dissociation step *RuCl(CO) → *RuCl + *CO on the (0001) facet of Ru | r2SCAN+rVV10//rev-vdW-DF2 (remark: this method puts whole depositions too far uphill) | reaction energy with each species adsorbed separately: 0.08 eV
dissociation of adsorbed CF4 into adsorbed CF3 and F on Mo(110) | rev-vdW-DF2 (remark: not checked against measurements) | reaction energy with each species adsorbed separately: -1.81 eV